Computed values

AgCl2 in C2/m; r2SCAN+rVV10; volume 23.9 Å³ per atom